LAK on r2SCAN geometries run on low-density a-InGaZnO4 (ρ = 5.53 g/cm³), O atom (bonded to 1 Ga and 2 Zn; to 1 Ga and 3 Zn without the defect; 1.77 Å from the defect) at interstitial H (charge -1; as a hydroxyl; nearest metals Zn at 2.3 Å, Zn at 2.4 Å, Ga at 3.0 Å, In at 3.0 Å and Zn at 3.0 Å) (remark: such values missed their lab check; a learned potential made the glass; metals trap two of the electrons, and in HSE06 such forms are almost never as stable as charge +1; includes a lasting rearrangement of the glass; the sign means little, as η is near 1) finished: C_Q(¹⁷O) = -3.80 MHz
r2SCAN run on amorphous 1:1:2 indium-gallium-zinc oxide, O atom (bonded to 2 In and 2 Zn; 2.80 Å from the defect) at an O vacancy holding one H (charge +1; as H on metal; the missing O was bonded to 1 In and 3 Zn; nearest metals Zn at 1.8 Å, In at 2.1 Å, Zn at 2.3 Å, Zn at 2.5 Å and Zn at 3.6 Å) (remark: such values missed their lab check; a learned potential made the glass) finished: C_Q(¹⁷O) = -3.53 MHz, electric field gradient asymmetry parameter = 0.76
r2SCAN with semicore states run on amorphous InGaO_x (In/Ga = 1/5), O atom (bonded to 3 Ga at 1.84 to 1.95 Å) (the higher in coupling of 2 such), defect-free, quenched sample 2 (remark: such values missed their lab check; a learned potential made the glass) finished: C_Q(¹⁷O) = 5.00 MHz
HSE06 on r2SCAN geometries run on amorphous 2:2:1 indium-gallium-zinc oxide, O atom (bonded to 4 In; 3.00 Å from the defect) at interstitial H (charge -1; as H on metal; nearest metals Ga at 1.6 Å, In at 2.7 Å, Zn at 2.8 Å, In at 3.1 Å and Ga at 3.5 Å) (remark: such values missed their lab check; a learned potential made the glass; usually not the lowest form at this charge; includes a lasting rearrangement of the glass) finished: C_Q(¹⁷O) = -2.22 MHz
r2SCAN with semicore states run on amorphous 10:1:1 indium-gallium-zinc oxide, O atom (bonded to 3 In at 2.06 to 2.11 Å) (the lower in coupling of 2 such), defect-free, quenched sample 1 (remark: such values missed their lab check; a learned potential made the glass) finished: C_Q(¹⁷O) = 5.16 MHz
HSE06 on r2SCAN geometries run on amorphous GaZnO_x (Ga/Zn = 5/1), O atom (bonded to 2 Ga and 1 Zn; 3.38 Å from the defect) at an O vacancy (charge 0; the missing O was bonded to 3 Ga; nearest metals Ga at 1.5 Å, Ga at 1.9 Å, Ga at 2.5 Å, Ga at 3.1 Å and Ga at 3.5 Å) (remark: such values missed their lab check; a learned potential made the glass) finished: C_Q(¹⁷O) = 5.61 MHz
LAK on r2SCAN geometries run on non-crystalline Ga2O3, O atom (bonded to 3 Ga; 3.73 Å from the defect) at an O vacancy holding two H (charge +2; as one H on metal and a hydroxyl; the missing O was bonded to 3 Ga; nearest metals Ga at 1.8 Å, Ga at 1.8 Å, Ga at 2.6 Å, Ga at 3.1 Å and Ga at 3.5 Å) (remark: such values missed their lab check; a learned potential made the glass) finished: C_Q(¹⁷O) = -4.53 MHz
LAK on r2SCAN geometries run on amorphous 2:3:1 indium-gallium-zinc oxide, O atom (bonded to 2 In and 1 Ga; to 3 In and 1 Ga without the defect; 2.13 Å from the defect) at an O vacancy (charge 0; the missing O was bonded to 1 In and 2 Ga; nearest metals In at 1.4 Å, Ga at 2.0 Å, Ga at 2.5 Å, Zn at 3.5 Å and Ga at 3.5 Å) (remark: such values missed their lab check; a learned potential made the glass; the sign means little, as η is near 1) finished: C_Q(¹⁷O) = -3.95 MHz